[r²SCAN + Boltzmann transport with a constant mean free path] Ga₂Ni₆Y₃ (Im-3m, No. 229), geometry optimized at the r²SCAN level (remark: this method missed its lab check; the bands' parts of the mean Hall coefficient nearly cancel, so unequal scattering could change even its sign): apparent carrier density 1/(e·abs(⟨RH⟩)) at 295 K = 34.7 ×10²² cm⁻³, ratio of Hall mobility to mean free path (in nm) at 295 K = 0.0716 cm²/(V s)